Calculated properties

Formula	Symmetry	Case	Theory	Result
CsBeCl3 (110) surface	C2/m, no. 12	14.0 Å thick layer	r²SCAN	surface energy γ 0.1 J/m^2
K2MnI5Cl	I4mm	-	r²SCAN	total magnetic moment per atom 0.3 μB/atom
BeZnTe2	I-42d, no. 122	-	TM	calculated band gap E_g 2.0 eV
CsBiSe2	R-3m, no. 166	Sn incorporated on the Bi sublattice, 1 in every 7 substituted	GGA-PBEsol	total magnetization of the cell 1 Bohr magnetons; highest spin moment of any atom 0.203 Bohr magnetons